First-principles data

1. ordered ferroelectric Hf0.5Zr0.5O2, neutral O vacancy (on the site with bonds of Zr 2.13, Hf 2.13, Hf 2.25, Zr 2.26 Å), q = 0: RPA+ on HSE06's orbitals (remark: this method missed its lab check) formation energy E_f for μ = ½E(isolated O2) 6.58 eV
2. rocksalt lithium hydride, Schottky disorder (per vacancy pair): RPA+ on HSE06's orbitals unbound formation energy (fully charged constituents) 1.89 eV
3. LiTaO3, neutral O vacancy, rhombohedral, charge 0: DFT-HSE06 (remark: this method missed its lab check) formation energy E_f for μ = ½E(isolated O2) 6.71 eV
4. rocksalt magnesium oxide, Schottky disorder (per vacancy pair): DFT-HSE06 (remark: not checked against measurements) unbound formation energy (fully charged constituents) 6.71 eV
5. rocksalt barium oxide, Schottky disorder (per vacancy pair): RPA+ on HSE06's orbitals (remark: not checked against measurements) unbound formation energy (fully charged constituents) 3.44 eV
6. rhombohedral yttrium oxyfluoride, neutral F vacancy, q = 0, unpaired electrons: 1: RPA+ on HSE06's orbitals (remark: not checked against measurements) formation energy E_f for μ = ½E(isolated F2) 6.89 eV
7. rocksalt sodium fluoride, neutral F vacancy, q = 0, unpaired electrons: 1: RPA+ on HSE06's orbitals (remark: not checked against measurements) formation energy E_f for μ = ½E(isolated F2) 7.09 eV
8. RbBr, Schottky pair, rock-salt: RPA+ on r2SCAN's orbitals unbound formation energy (fully charged constituents) 2.31 eV